## rhombohedral As7Ga6In (R3m), neutral As monovacancy (V_As) (site 6 of 7), supercell size: 42 atoms
DFT (r2SCAN) results
mean radial displacement of the defect's first coordination shell (positive outward): -0.189 Å
maximum displacement of a host atom from its unrelaxed position: 0.636 Å

## (11-20) hexagonal BiCuSr surface (P6_3/mmc), 6.9-Å-thick slab
DFT (PBEsol) results
calculated band-gap energy: 0.00 eV